First-principles data

Formula, Symmetry, Method, Average electron effective mass [m_e], experiment
ZnO, I4/m, r2SCAN, 0.28, ZnO (P63mc): electron mass = 0.24 m_e (298 K)
Li3CrH7, Cm, r2SCAN, 2.30, -
Al4V2O9, P-3c1, r2SCAN+U, 5.90, -
Ba4TeS3, Cmmm, r2SCAN+rVV10, 0.45, -
Rb3UNp3Se8, R-3m, r2SCAN+rVV10, 5.30, -
Li2Mn3TeO8, C2/c, r2SCAN+U, 5.80, -
SrLaCuOsO6, P1, r2SCAN, 5.60, -
MgTiIrGa, F-43m, r2SCAN, 1.60, -
RbTlRe2O8, P-3m1, r2SCAN+rVV10, 2.30, -
Cs3Cd(NO3)I4, Pnma, r2SCAN+rVV10, 7.50, -
KFePdO4, P2/m, r2SCAN+U, 2.20, -
Gd2Ge2O7, Fd-3m, r2SCAN, 0.34, -
Ag2V3PoS6, P-62m, r2SCAN, 1.10, -
C16H28N2NiO10S4, P-1, r2SCAN+rVV10, 1.60, -
AgTeO3, P2_1/m, r2SCAN, 1.60, -
C20H22N2O10S2Zn, C2/m, r2SCAN+rVV10, 13.00, -
ordered Rb0.25K0.25Na0.5I, P2/m, r2SCAN+rVV10, 0.32, -
RbYTe4, P4/nbm, r2SCAN+rVV10, 0.60, -
Y6MoO12, R-3, r2SCAN, 8.90, -
RbEuIrH6, F-43m, r2SCAN, 0.78, -
GaP3O9, P21/c, r2SCAN, 0.56, -
Nb3TeI7, P3m1, r2SCAN+rVV10, 1.20, -
AuBr, P42/ncm, r2SCAN+rVV10, 0.67, -
Zr3Ni3Sb4, I-43d, r2SCAN, 0.50, -